Pb4S2SeTe in P4mm (uniaxial [100] strain of +4.5%, laterally clamped) was studied in PET-OMAD-S (machine-learned potential), where its E_strain equals 12.71 meV atom⁻¹ and its σ_uniaxial (tensile > 0) equals 3.057 GPa. tetragonal SiS2 in I-42d (+1.6% biaxial strain in the (110) plane) was studied in GGA-PBEsol, where its lowest optical phonon frequency at Γ (imaginary shown as negative) equals 109.5 cm⁻¹, its average lattice thermal conductivity at 300 K equals 10.53 W/mK, its κL (⊥ c, 300 K) equals 9.393 W/mK, its κL along the c axis at 300 K equals 12.80 W/mK and its lattice thermal conductivity (κxx + κyy + κzz)/3 at 300 K with one isotope per element equals 10.69 W/mK. Rh3Ni intermetallic in P-6m2 was studied in r2SCAN+rVV10 (remark: not the ground state; doubtful), where its near-Fermi-level density of states (DOS, window half-width ≈ 0.2 eV) equals 1.740 states/eV per atom, its mean magnitude of the group velocity on the Fermi surface equals 2.921 10⁵ m/s, its free-carrier plasma energy averaged over all directions equals 6.700 eV, its basal-plane Drude plasma energy ħω_p equals 6.601 eV, its bare c-axis plasma frequency ωp,c equals 6.895 eV and its direction-averaged ρλ equals 4.613 10⁻¹⁶ Ω m². Within LC-ωPBE, CsNO3 in R3m is found to have a calculated minimum direct band gap of 11.02 eV. Within r²SCAN, K2NaInI4 (potassium sodium indium iodide) in P2/m (uniaxial strain ε = +0.75% along [010]) is found to have an E_strain of 0.094 meV atom⁻¹ and a σ_uniaxial (tensile > 0) of 0.095 GPa. HfZrGe2O8 in I-4m2 (-0.8% biaxial strain parallel to (100)) was studied in r²SCAN (remark: without LO-TO splitting), where its highest Γ-point phonon frequency equals 931 cm⁻¹. ScSb2Se2S2Br in C2/m (uniaxial strain ε = -2% along [010]) was studied in optB88-vdW, where its calculated minimum direct band gap equals 1.459 eV. Within LDA, MgHf2B6 (magnesium hafnium boride) in P6/mmm is found to have an E_form of -0.8 eV per atom.